Calculated properties

formula & symmetry & case & functional & volume per atom [Å^3/atom] \\
\hline
Mg$_2$ZnAs$_2$ & Ibam, no. 72 & -1.5% uniaxial strain along [001] & TM & 19 \\
NaCdI3 & R-3 & - & MACE-MPA-0 (machine-learned potential) & 38 \\